Q: What does HSE06 give for tetragonal Ba3Fe2O6 [I4/mmm, tetragonal]?
A: The computed minimum direct band gap is 3.17 eV.

Q: What does r2SCAN give for a (011)-oriented surface of orthorhombic Na3La2(BO3)3 [Amm2, orthorhombic]?
A: The surface formation energy is 0.71 J/m^2.

Task: estimate the r2SCAN result for a (010)-oriented surface of orthorhombic MgCu6Al6 [Immm, orthorhombic].
Answer: surface formation energy 1.29 J/m^2

Task: estimate the r²SCAN, against HSE06's band edges result for B-site Ni in orthorhombic AgHg2BS4 [Pmn2_1, orthorhombic].
Answer: donor ionisation energy (EC − ED) 1.19 eV, acceptor ionization energy 0.93 eV and energy separation between the deepest defect level and the nearest band edge 0.71 eV

Q: What does r²SCAN+U with 4 eV on V give for a (010)-oriented surface of monoclinic In2V2O7 [C2/m, monoclinic] (on: cation, u: V 4)?
A: The H2O adsorption energy at a metal or metalloid cation site is -0.64 eV, the NH3 adsorption energy at a metal or metalloid cation site is -0.61 eV and the relative energy of adsorption ΔEad(H2O) − ΔEad(NH3) at a surface metal or metalloid ion is -0.03 eV.

Task: estimate the G0W0 from r²SCAN (with r²SCAN's spin-orbit coupling added) result for Zn2Ge2SbP3 [C2].
Answer: computed minimum direct band gap (G0W0+SOC) 1.41 eV and computed difference between the direct and fundamental band gaps (G0W0+SOC) 0.00 eV

Task: estimate the r²SCAN+rVV10 result for rhombohedral Cd4ZnTe5 [R3m, rhombohedral].
Answer: crystallographic density Dx 5.75 g cm⁻³, energy relative to competing phases 14 meV atom⁻¹ and cohesive energy 2.46 eV atom⁻¹

Q: What does RPBE give for the (113) surface of Pd6Ag5Sb [Pmmm] (remark: on (113), next to Ag, Pd and Sb)?
A: The RPBE dissociative adsorption energy of O2 (adjacent fragments) is -0.72 eV.

Task: estimate the r2SCAN result for a (111)-oriented surface of cubic Ga4GeS4 [Pa-3, cubic] (remark: may be polar).
Answer: surface formation energy 0.77 J/m^2

Q: What does r2SCAN give for the (211) surface of Nb3W [Fm-3m]?
A: The surface formation energy is 2.84 J/m^2.

Q: What does r2SCAN give for the (100) surface of Cu8GeS6 [Pmn21]?
A: The surface formation energy is 0.29 J/m^2.

Q: What does r²SCAN+rVV10 give for tetragonal Zn4MnTe4S [I-4, tetragonal]?
A: The formation energy is -0.59 eV atom⁻¹.

Task: estimate the r2SCAN result for Gd2Ni2Zn [P4/mbm].
Answer: net magnetization 0.00 μB/atom

Task: estimate the r2SCAN result for a (10-17)-oriented surface of rhombohedral Sc2MgO [R-3m, rhombohedral].
Answer: surface formation energy 1.19 J/m^2

Task: estimate the r2SCAN result for a (0001)-oriented surface of rhombohedral MgTi3Co4 [R-3m, rhombohedral] (remark: on the Co side of (0001), next to Co and Ti).
Answer: dissociative chemisorption energy of NH3 with fragments on neighbouring sites at the r²SCAN level -2.32 eV

Task: estimate the r²SCAN+rVV10 result for rhombohedral Sc3C [R-3m, rhombohedral].
Answer: bulk modulus 74 GPa